B2 CoFe; DFT (PBEsol); magnetization M: 2.28 μ_B/atom [experiment: saturation moment per atom = 2.4 μB (nearly complete atomic order)]
fcc Ni; RPBE; magnetization M: 0.64 μ_B/atom [experiment: saturation moment per atom = 0.6 μB (fcc)]
Bi2Br2TiZr, 2D sheet; DFT (PBE); magnetization M: 0.07 μ_B/atom
InMn2AlSn2 (P4mm), spins ferromagnetic; DFT (LDA); magnetization M: 0.87 μ_B/atom
Hf2O8RuV (Cmm2, orthorhombic); SCAN (remark: doubtful); magnetization M: 0.08 μ_B/atom
FeMn (Pm-3m, cubic); DFT (LDA); magnetization M: 1.43 μ_B/atom
rhombohedral BiFeO3 (R3c, rhombohedral); DFT (PBE) (remark: not the ground state); magnetization M: 0.78 μ_B/atom [experiment: BiFeO3 (perovskite): saturation moment per atom = 0.01 μB (in a saturating field, 5 K, weak ferromagnetism of canted antiferromagnet, epitaxial film, SQUID magnetometry)]
Co5Cu (P-3m1, trigonal), (0001) in-plane biaxial strain of -1.6%; DFT (PBE); magnetization M: 1.35 μ_B/atom
C3Si3Sn2Ti2 (P3m1, trigonal); DFT (PBEsol); magnetization M: 0.08 μ_B/atom
LiMnO4P (I-4, tetragonal); PW91; magnetization M: 0.71 μ_B/atom
D03 AlFe3; DFT (LDA); magnetization M: 1.47 μ_B/atom [experiment: saturation moment per atom = 1.3 μB]
Mn3HgOF6 (P63mc); PBE+U; magnetization M: 0.00 μ_B/atom